gaseous Sc(OAc)3⁺, doublet, rearranged, cation of: tris(acetato)scandium by ωB97X-D3(BJ) → shortest Sc–O distance 2.029 angstrom